Task: estimate the HSE06-D3(BJ)//r²SCAN+rVV10 result for the etch step (*Si)GeI3 + HF(g) → *SiH + GeI3F(g) (HF breaking the last Ge-Si back bond) on Si(111) with one H on each top Si atom (simulation cell with a 1.15 nm² cross-section parallel to the surface) (remark: r2SCAN+rVV10 missed its lab check on barriers).
Answer: activation energy E_a, referenced to the adsorbed state 2.62 eV, transition-state energy relative to the separated reactants 2.39 eV and reverse barrier from the adsorbed products 2.15 eV

Q: What does HSE06-D3(BJ)//r²SCAN+rVV10 give for the reaction O-HfBr3* + H → O-HfBr2* + HBr (ligand's removal by a hydrogen atom; following O-H* + HfBr4 → O-HfBr3* + HBr; the grafted Hf is bonded to one O and one OH of the surface) on α-cristobalite SiO2(101) with 4.9 single silanols per nm² (1.63 nm² cell) (remark: not checked against measurements; a lower path may exist)?
A: The E_a (relative to the adsorbed state) is 0.62 eV, the transition-state energy relative to the separated reactants is 0.57 eV, the reverse barrier from the adsorbed products is 0.23 eV and the energetic span of the reaction path, desorption included (largest rise from any state to a later one) is 0.81 eV.

Q: What does optB88-vdW//r²SCAN+rVV10 give for the reaction SiMe2(tBu)(NMe2) → C8H20NSi* + H* (by C-H scission, on the surface's metal atoms; SiMe2(tBu)(NMe2) = (tert-butyl)(dimethylamino)dimethylsilane) on clean TiN(100) (cell footprint 1.16 nm²) (remark: r2SCAN+rVV10 missed its lab check on barriers)?
A: The activation energy E_a referenced to the adsorbed state is 1.83 eV and the transition-state energy relative to the separated reactants is 0.77 eV.

Task: estimate the HSE06-D3(BJ)//r²SCAN+rVV10 result for the reaction [C4H8O]* + Mo(PhEt)2 → [C4H8O]Mo(PhEt)* + PhEt (Mo(PhEt)2 = bis(ethylbenzene)molybdenum) at a full inhibitor layer of butanal (bound by butanal → C4H8O*; 0.9 per nm²) on a-Si₃N₄ surface bearing 4.3 NH₂ groups and 4.3 NH groups per nm² (cell footprint 1.16 nm²) (remark: not checked against measurements; crowded by its periodic images; from a constrained structure, not a true saddle; its edge-sharing tetrahedra may be unusually reactive; one patch of a glass that a learned potential made; the slab has a lower form).
Answer: activation energy E_a referenced to the adsorbed state 2.38 eV

Q: What does rev-vdW-DF2//r²SCAN+rVV10 give for the reaction O-H* + O-SiH2Cl* → (O)2SiH2* + HCl (later ligand exchange; following O-H* + SiH2Cl2 → O-SiH2Cl* + HCl; the grafted Si is bonded to one O of the surface) on a-InGaZnO₄ with 6.9 OH/nm² (cell cross-section 1.16 nm² parallel to the surface) (remark: r2SCAN+rVV10 missed its lab check on barriers; may be largely strain; one patch of a glass that a learned potential made)?
A: The forward activation energy is 0.69 eV, the ΔE‡_rev (referenced to an intermediate) is 0.73 eV and the energetic span of the reaction path, desorption included (largest rise from any state to a later one) is 0.69 eV.

Q: What does ωB97M-V//r²SCAN+rVV10 give for the reaction SnH3* → SnH* + H2(g) (elimination from an adsorbed fragment; the group's H leaves with one of its own H atoms) at two bonded surface atoms (Ge-SnH3 and Ge-H) on otherwise H-terminated Si(110) (cell cross-section 1.25 nm² parallel to the surface) (remark: not checked against measurements; a higher saddle may lie on the way; the surface rearranged as it relaxed)?
A: The forward activation energy is 1.59 eV and the reverse barrier from the adsorbed products is 0.94 eV.

Task: estimate the r²SCAN+rVV10 result for the ligand transfer F* + TiCl4 → Cl* + TiFCl3, which hands Cl to the added Zr atom (originally bonded to 6 F) on β-ZrF₄(100) with one added ZrF₄ unit (simulation cell with a 1.54 nm² cross-section parallel to the surface) (remark: this method missed its lab check on barriers; a higher saddle may lie on the way; a lower path may exist; the saddle may be that of another motion).
Answer: activation energy E_a, referenced to the adsorbed state 0.21 eV, transition-state energy relative to the separated reactants -0.96 eV, reverse reaction barrier with an intermediate as the initial state 0.09 eV and effective barrier including desorption, defined as the largest rise from any state to a later state 1.23 eV

Task: estimate the rev-vdW-DF2//r²SCAN+rVV10 result for the reaction O-H* + MoF6 → O-MoF5* + HF (first ligand exchange) on hydroxylated m-HfO₂(1̄11) with 2.3 terminal and 2.3 bridging OH groups per nm² (cell cross-section 1.31 nm² parallel to the surface) (remark: r2SCAN+rVV10 missed its lab check on barriers; other bonds change too).
Answer: E_a (relative to the adsorbed state) 0.76 eV, transition-state energy relative to the separated reactants -1.34 eV and reverse barrier from the adsorbed products 0.55 eV

Q: What does rev-vdW-DF2//r²SCAN+rVV10 give for the reaction HfCl4 → HfCl3* + Cl* on clean (110) surface of copper (cell footprint 1.08 nm²) (remark: r2SCAN+rVV10 missed its lab check on barriers; the saddle may be that of another motion)?
A: The activation energy E_a referenced to the adsorbed state is 0.57 eV and the transition-state energy relative to the separated reactants is -1.22 eV.

Task: estimate the rev-vdW-DF2 on r²SCAN+rVV10 geometries result for the reaction Ta-O + NH3 → Ta-NH2 + H-O of one molecule with one Ta-O bond in amorphous Ta2O5 (at one 2.04 Å bond picked for a low transition state, with the attacked Ta bonded to 6 O, and the leaving O to 2 Ta at an angle of 110° to the bond) (remark: barely checked against measurements; a learned potential made the glass; other bonds change too; probably about 0.2 eV too low, to judge by coupled cluster on molecules; the search is unsure in glasses with a metal; includes the molecule's move from another atom, where it may react more easily; the attacked bond doesn't fully break).
Answer: E_TS − E(lowest state of the molecule beside the bond) 0.89 eV

Q: What does ωB97M-V//r²SCAN+rVV10 give for the reaction N-H* + SiHCl3 → N-SiHCl2* + HCl on amorphous Si2N2O with 1.7 NH2, 3.4 OH and 3.4 NH per nm² (1.18 nm² cell) (remark: r2SCAN+rVV10 missed its lab check on barriers; includes a surface proton's move; its edge-sharing tetrahedra may be unusually reactive; one patch of a glass that a learned potential made; the slab has a lower form)?
A: The activation energy E_a referenced to the adsorbed state is 0.43 eV.

Q: What does optB88-vdW//r²SCAN+rVV10 give for the reaction O-H* + Hf(NO3)4 → O-Hf(NO3)3* + HNO3 on a-TiO₂ (4.1 OH/nm²) (cell footprint 1.46 nm²) (remark: r2SCAN+rVV10 missed its lab check on barriers; one patch of a glass that a learned potential made)?
A: The activation energy E_a referenced to the adsorbed state is 0.73 eV and the transition-state energy relative to the separated reactants is -0.99 eV.

Q: What does rev-vdW-DF2//r²SCAN+rVV10 give for the reaction SiH2Cl* → SiH2* + Cl* (decomposition of an adsorbed fragment; the group's Cl moves to a surface Ge atom that is three or more bonds from its site, and its Si atom bonds to a surface Ge atom that is two bonds from its site) at the two atoms of one dimer (Ge-SiH2Cl and Ge-Cl) on clean Ge(001)-(2×1) apart from the reaction site (cell cross-section 2.56 nm² parallel to the surface) (remark: r2SCAN+rVV10 missed its lab check on barriers; a higher saddle may lie on the way; a state with two lone dangling bonds may have a lower, spin-polarized form; other bonds change too)?
A: The forward activation energy is 1.15 eV and the barrier for the reverse reaction is 0.41 eV.

Task: estimate the ωB97M-V//r²SCAN+rVV10 result for the ligand transfer F* + GeCl4 → Cl* + GeFCl3, which hands Cl to a top Al atom (originally bonded to 5 F) on α-AlF₃(011̄2) (CN = 5 site) (simulation cell with a 1.92 nm² cross-section parallel to the surface) (remark: r2SCAN+rVV10 missed its lab check on barriers; a lower path may exist).
Answer: activation energy E_a, referenced to the adsorbed state 0.51 eV, transition-state energy relative to the separated reactants -0.20 eV and reverse barrier from the adsorbed products 0.18 eV

Q: What does optB88-vdW//r²SCAN+rVV10 give for the reaction 2 SiC4H11O3* → SiC4H10O3* + C4H10 + SiH2O3* at a full inhibitor layer of butyltrihydroxysilane (bound by Si(nBu)(OH)3 → SiC4H11O3* + ½ H2; 5.4 per nm²) on clean (110) surface of tungsten (cell footprint 1.48 nm²) (remark: r2SCAN+rVV10 missed its lab check on layers' densities and losses; other bonds change too)?
A: The barrier height is 2.38 eV.

Q: What does rev-vdW-DF2//r²SCAN+rVV10 give for the reaction O-H* + SiMe3(NMe2) → O-SiMe3* + HNMe2 (SiMe3(NMe2) = (dimethylamino)trimethylsilane) on hydroxylated hexagonal La2O3(0001), with 10.0 OH per nm² (1.20 nm² cell) (remark: r2SCAN+rVV10 missed its lab check on barriers; the slab has a lower form; the surface has many forms, and lower ones may exist)?
A: The activation energy E_a referenced to the adsorbed state is 1.07 eV and the transition-state energy relative to the separated reactants is 0.40 eV.

Task: estimate the RPBE//r²SCAN+rVV10 result for the reaction SiH3(NiPr2) → SiH3* + NiPr2* (dissociative adsorption) on clean ruthenium (0001) surface (cell cross-section 1.01 nm² parallel to the surface) (remark: r2SCAN+rVV10 missed its lab check on barriers; a barrierless path may exist; a higher saddle may lie on the way; a lower path may exist; other bonds change too).
Answer: activation barrier from the start of the path 1.03 eV, transition-state energy relative to the separated reactants -0.15 eV and barrier for the reverse reaction 0.38 eV

Task: estimate the ωB97M-V//r²SCAN+rVV10 result for the reaction O-H* + InMe3 → O-InMe2* + CH4 (InMe3 = trimethylindium) on amorphous Al2O3 with 7.2 OH per nm² (1.11 nm² cell) (remark: r2SCAN+rVV10 missed its lab check on barriers; includes a surface proton's move; one patch of a glass that a learned potential made; the slab has a lower form).
Answer: activation energy E_a referenced to the adsorbed state 0.58 eV

Q: What does optB88-vdW//r²SCAN+rVV10 give for the reaction N-H* + Hf(MeCp)2Me2 → N-Hf(MeCp)2Me* + CH4 (with that N pulled off the surface in the product's settled form, so that the unit has no bond to the surface; Hf(MeCp)2Me2 = dimethylbis(methylcyclopentadienyl)hafnium) on AlN(0001) with a mixed 3:1 NH₂:NH₃ termination, one group on every top Al atom (cell footprint 1.00 nm²) (remark: r2SCAN+rVV10 missed its lab check on barriers; the polar slab has an unscreened field; the saddle covers only part of the step)?
A: The activation energy E_a referenced to the adsorbed state is 2.14 eV and the transition-state energy relative to the separated reactants is 1.20 eV.

Task: estimate the r²SCAN+rVV10 result for the reaction C (second layer) + Si (top layer) → C (top layer) + Si (second layer) (direct exchange between the top two layers; the two bonded atoms swap places directly, with no adatom or vacancy to help) on Cl-terminated Si(001)-(2×1) (cell cross-section 2.36 nm² parallel to the surface) (remark: not checked against measurements).
Answer: forward activation energy 3.16 eV and ΔE‡_rev (referenced to an intermediate) 1.92 eV

Task: estimate the r²SCAN+rVV10 result for the reaction Zn-O + H2O → Zn-OH + H-O of one molecule with one Zn-O bond in a-Zn₂SiO₄ (reaction at one typical 1.9 Å bond, where the attacked Zn has 4 O ligands and the departing O binds 1 Si and 2 Zn at 113° and 119° to that bond) (remark: barely checked against measurements; a learned potential made the glass; other bonds change too; probably about 0.2 eV too low, to judge by coupled cluster on molecules; the search is unsure in glasses with a metal; includes the molecule's move from another atom, where it may react more easily; the attacked bond doesn't fully break; a higher saddle may lie on the way).
Answer: E_TS − E(lowest state of the molecule beside the bond) 1.25 eV

Q: What does r²SCAN+rVV10 give for the reaction MoCl5 → MoCl4* + Cl* on clean (111) surface of platinum (cell footprint 1.07 nm²) (remark: this method missed its lab check on barriers; includes a change of the surface's moments; its electronic state is in doubt)?
A: The activation energy E_a referenced to the adsorbed state is 0.18 eV.

Q: What does rev-vdW-DF2//r²SCAN+rVV10 give for the reaction NH2* + H* → NH3(g) (recombinative desorption) at two neighbouring top atoms (Ga-NH2 and Ga-H) on otherwise H-terminated GaN(0001) under +3.0% in-plane strain (0.75 ML H coverage, 1.11 nm² surface cell) (remark: r2SCAN+rVV10 missed its lab check on barriers)?
A: The forward activation energy is 1.11 eV, the reverse barrier from the adsorbed products is 0.58 eV and the energetic span of the reaction path, desorption included (largest rise from any state to a later one) is 2.15 eV.

Q: What does rev-vdW-DF2//r²SCAN+rVV10 give for the reaction O-H* + Hf(MeCp)2Me(OMe) → O-Hf(MeCp)2(OMe)* + CH4 (Hf(MeCp)2Me(OMe) = methoxo(methyl)bis(methylcyclopentadienyl)hafnium) on hydroxylated m-ZrO₂(1̄11) with 4.5 bridging OH/nm² (cell footprint 1.33 nm²) (remark: r2SCAN+rVV10 missed its lab check on barriers; includes a rearrangement of the surface; other bonds change too)?
A: The activation energy E_a referenced to the adsorbed state is 0.61 eV.